First-principles data

rhombohedral In2Cu2Ca2Ba (R-3m) by MACE-MPA-0 (machine-learned potential) (remark: doubtful: it relaxed to a cell whose proportions differ from the given one's by over 8%) → second-order elastic constant C44 19.13 GPa, isotropic Poisson ratio (VRH) 0.275, vL (polycrystal) 3.406 km/s, isotropic aggregate VS 1.897 km/s, Debye temperature from elastic wave velocities 204.2 K